Calculated properties

ωB97M-V/SMD//B3LYP-D4 with no outer waters gives the aqueous equilibrium [RuO(OH)4] + C6H8O7 ⇌ [RuO2(C6H6O7)(H2O)] + 2 H2O (ligand, in any protonation state: citrate) (remark: not checked against measurements, and ωB97M-V/SMD's mean absolute error on binding constants is 9.3 log units) a log10 of the equilibrium constant at 25 °C of 1.4 and a standard Gibbs energy of reaction at 25 °C of -7.7 kJ/mol. LC-ωPBE-D3(BJ)/SMD//B3LYP-D4 with no outer waters gives the formation of [Ti(C2H8O7P2)(OH)2(H2O)2]²⁺ from [TiO(H2O)5]²⁺ and C2H8O7P2 with release of 2 H2O in aqueous solution (ligand, in any protonation state: 1-hydroxyethane-1,1-diphosphonate) (remark: not checked against measurements, and ωB97M-V/SMD's mean absolute error on binding constants is 9.3 log units) a log10 of the equilibrium constant at 25 °C of 2.8. ωB97M-V/SMD//B3LYP-D4 with no outer waters gives the conversion of [Ge(OH)5]⁻ by C7H6O3 into [Ge(C7H4O3)(OH)3]⁻ plus 2 H2O in aqueous solution (ligand, in any protonation state: salicylate) (remark: not checked against measurements, and ωB97M-V/SMD's mean absolute error on binding constants is 9.3 log units) a log10 of the equilibrium constant at 25 °C of 6.8 and a standard Gibbs energy of reaction at 25 °C of -38.9 kJ/mol. LC-ωPBE-D3(BJ)/SMD//B3LYP-D4 with no outer waters predicts that the aqueous conversion of [Mo(OH)4(H2O)2] and C6H6O2 into [Mo(C6H4O2)(OH)2(H2O)2] with elimination of 2 H2O (ligand, in any protonation state: catecholate) (remark: not checked against measurements, and ωB97M-V/SMD's mean absolute error on binding constants is 9.3 log units) has a log10 of the equilibrium constant at 25 °C of 8.6. PBE0-D3(BJ)/SMD//B3LYP-D4 with no outer waters gives the aqueous equilibrium [TiO(C3H2O4)(OH)2]²⁻ + C3H4O4 ⇌ [Ti(C3H2O4)2(OH)2]²⁻ + H2O (ligand, in any protonation state: malonate) (remark: not checked against measurements, and ωB97M-V/SMD's mean absolute error on binding constants is 9.3 log units) a log10 of the equilibrium constant at 25 °C of 13.6. PBE0-D3(BJ)/SMD//B3LYP-D4 with 12 explicit outer waters predicts that [TaO(OH)3(H2O)2](aq) + C5H9NO4(aq) = [Ta(C5H8NO4)(OH)4(H2O)](aq) + H2O (ligand, in any protonation state: L-glutamate) (remark: not checked against measurements, and ωB97M-V/SMD's mean absolute error on binding constants is 2.5 log units) has a log10 of the equilibrium constant at 25 °C of 2.4. PBE0-D3(BJ)/SMD//B3LYP-D4 with 12 explicit outer waters predicts that the aqueous equilibrium [Mo(OH)4(H2O)2] + H3PO4 ⇌ [MoO(HPO4)(H2O)4] + H2O (ligand, in any protonation state: phosphate) (remark: not checked against measurements, and ωB97M-V/SMD's mean absolute error on binding constants is 2.5 log units) has a log10 of the equilibrium constant at 25 °C of 0.3. ωB97M-V/SMD//B3LYP-D4 with no outer waters gives the conversion of [TaO(OH)4(H2O)]⁻ by C4H6O5 into [Ta(C4H3O5)(OH)3]⁻ plus 3 H2O in aqueous solution (ligand, in any protonation state: L-malate) (remark: not checked against measurements, and ωB97M-V/SMD's mean absolute error on binding constants is 9.3 log units) a log10 of the equilibrium constant at 25 °C of 17.8 and a standard Gibbs energy of reaction at 25 °C of -101.7 kJ/mol. r²SCAN-D4/SMD//B3LYP-D4 with no outer waters predicts that ligand exchange between [Ge(OH)5]⁻ and C9H7NO yielding [Ge(C9H6NO)(OH)4]⁻ and H2O in aqueous solution (ligand, in any protonation state: 8-hydroxyquinolinate) (remark: not checked against measurements, and ωB97M-V/SMD's mean absolute error on binding constants is 9.3 log units) has a log10 of the equilibrium constant at 25 °C of 3.6. DLPNO-CCSD(T)/CBS//B3LYP-D4 plus ωB97M-V/SMD solvation with no outer waters predicts that the aqueous equilibrium [Pt(OH)4(H2O)2] + C2H3N3 ⇌ [Pt(C2H3N3)(OH)4(H2O)] + H2O (ligand, in any protonation state: 1,2,4-triazole) (remark: not checked against measurements, and ωB97M-V/SMD's mean absolute error on binding constants is 9.3 log units) has a log10 of the equilibrium constant at 25 °C of 8.6. r²SCAN-D4/SMD//B3LYP-D4 with 12 explicit outer waters predicts that [NbO(C2H3O2)(OH)2(H2O)2](aq) + C2H4O2(aq) = [NbO(C2H3O2)(C2H4O2)(OH)2(H2O)](aq) + H2O (ligand, in any protonation state: acetate) (remark: not checked against measurements, and ωB97M-V/SMD's mean absolute error on binding constants is 2.5 log units) has a log10 of the equilibrium constant at 25 °C of -2.1. r²SCAN-D4/SMD//B3LYP-D4 with 12 explicit outer waters predicts that the solution-phase reaction [WO3(OH)]⁻ + C7H6O3 ⇌ [WO2(C7H4O3)(OH)(H2O)]⁻ in water (ligand, in any protonation state: salicylate) (remark: not checked against measurements, and ωB97M-V/SMD's mean absolute error on binding constants is 2.5 log units) has a log10 of the equilibrium constant at 25 °C of 4.1. LC-ωPBE-D3(BJ)/SMD//B3LYP-D4 with no outer waters gives [MoO(OH)3(H2O)](aq) + C3H4O4(aq) = [MoO(C3H2O4)(OH)(H2O)2](aq) + H2O (ligand, in any protonation state: malonate) (remark: not checked against measurements, and ωB97M-V/SMD's mean absolute error on binding constants is 9.3 log units) a log10 of the equilibrium constant at 25 °C of 5.3. LC-ωPBE-D3(BJ)/SMD//B3LYP-D4 with no outer waters predicts that the formation of [Zr(C9H6NO)(OH)(H2O)4]²⁺ from [Zr(OH)2(H2O)6]²⁺ and C9H7NO with release of 3 H2O in aqueous solution (ligand, in any protonation state: 8-hydroxyquinolinate) (remark: not checked against measurements, and ωB97M-V/SMD's mean absolute error on binding constants is 9.3 log units) has a log10 of the equilibrium constant at 25 °C of 9.8. r²SCAN-D4/SMD//B3LYP-D4 with no outer waters gives the aqueous conversion of [Zr(OH)4(H2O)2] and C5H2F6O2 into [Zr(C5HF6O2)(OH)3(H2O)] with elimination of 2 H2O (ligand, in any protonation state: hexafluoroacetylacetonate) (remark: not checked against measurements, and ωB97M-V/SMD's mean absolute error on binding constants is 9.3 log units) a log10 of the equilibrium constant at 25 °C of 10.8. DLPNO-CCSD(T)/CBS//B3LYP-D4 plus ωB97M-V/SMD solvation with no outer waters gives the substitution equilibrium [Hf(OH)6]²⁻ + C2H4O3 ⇄ [Hf(C2H2O3)(OH)4]²⁻ + 2 H2O in aqueous medium (ligand, in any protonation state: glycolate) (remark: not checked against measurements, and ωB97M-V/SMD's mean absolute error on binding constants is 9.3 log units) a log10 of the equilibrium constant at 25 °C of 14.9. DLPNO-CCSD(T)/CBS//B3LYP-D4 plus ωB97M-V/SMD solvation with no outer waters gives [CrO2(OH)2](aq) + C3H4O4(aq) = [CrO2(C3H3O4)(OH)](aq) + H2O (ligand, in any protonation state: malonate) (remark: not checked against measurements, and ωB97M-V/SMD's mean absolute error on binding constants is 9.3 log units; a large T1 diagnostic) a log10 of the equilibrium constant at 25 °C of -2.9. r²SCAN-D4/SMD//B3LYP-D4 with 12 explicit outer waters gives the conversion of [Ge(C2H4NO2)(OH)5]²⁻ and C2H5NO2 to [Ge(C2H4NO2)2(OH)4]²⁻ and H2O in the aqueous phase (ligand, in any protonation state: glycinate) (remark: not checked against measurements, and ωB97M-V/SMD's mean absolute error on binding constants is 2.5 log units) a log10 of the equilibrium constant at 25 °C of -3.8. PBE0-D3(BJ)/SMD//B3LYP-D4 with no outer waters predicts that ligand exchange between [TaO(C2H4NO2)(OH)3]⁻ and C2H5NO2 yielding [TaO(C2H4NO2)2(OH)2]⁻ and H2O in aqueous solution (ligand, in any protonation state: glycinate) (remark: not checked against measurements, and ωB97M-V/SMD's mean absolute error on binding constants is 9.3 log units) has a log10 of the equilibrium constant at 25 °C of -1.0. r²SCAN-D4/SMD//B3LYP-D4 with no outer waters predicts that the aqueous conversion of [Ti(OH)4(H2O)2] and C6H15NO3 into [Ti(C6H13NO3)(OH)2] with elimination of 4 H2O (ligand, in any protonation state: triethanolamine) (remark: not checked against measurements, and ωB97M-V/SMD's mean absolute error on binding constants is 9.3 log units) has a log10 of the equilibrium constant at 25 °C of 14.0. r²SCAN-D4/SMD//B3LYP-D4 with no outer waters predicts that the aqueous conversion of [Zr(OH)4(H2O)2] and C6H6O3 into [Zr(C6H5O3)(OH)3(H2O)] with elimination of 2 H2O (ligand, in any protonation state: maltolate) (remark: not checked against measurements, and ωB97M-V/SMD's mean absolute error on binding constants is 9.3 log units) has a log10 of the equilibrium constant at 25 °C of 9.1. r²SCAN-D4/SMD//B3LYP-D4 with no outer waters predicts that the substitution equilibrium [Hf(C6H4O2)(OH)4]²⁻ + C6H6O2 ⇄ [Hf(C6H4O2)2(OH)2]²⁻ + 2 H2O in aqueous medium (ligand, in any protonation state: catecholate) (remark: not checked against measurements, and ωB97M-V/SMD's mean absolute error on binding constants is 9.3 log units) has a log10 of the equilibrium constant at 25 °C of 10.1. LC-ωPBE-D3(BJ)/SMD//B3LYP-D4 with no outer waters predicts that ligand exchange between [TaO(C3H2O4)(OH)2(H2O)]⁻ and C3H4O4 yielding [Ta(C3H2O4)(C3H3O4)(OH)3]⁻ and H2O in aqueous solution (ligand, in any protonation state: malonate) (remark: not checked against measurements, and ωB97M-V/SMD's mean absolute error on binding constants is 9.3 log units) has a log10 of the equilibrium constant at 25 °C of 4.7. ωB97M-V/C-PCM//B3LYP-D4 with no outer waters gives the aqueous conversion of [Ru(OH)4(H2O)2] and C6H8O7 into [Ru(C6H5O7)(OH)(H2O)2] with elimination of 3 H2O (ligand, in any protonation state: citrate) (remark: not checked against measurements, and ωB97M-V/SMD's mean absolute error on binding constants is 9.3 log units) a log10 of the equilibrium constant at 25 °C of 15.2.